Calculations on a substitutional phosphorus dopant paired with a substitutional aluminum dopant in germanium (C_3v configuration in the 0 charge state, lattice constants fixed at measured values) with RPBE yield a mean bond length d_P–Ge from the defect P to its 3 nearest Ge atoms (64-atom host supercell, 1×1×1 k-mesh) of 2.404 angstrom and an Al–P bond length at the defect (64-site supercell, single k-point) of 2.398 angstrom.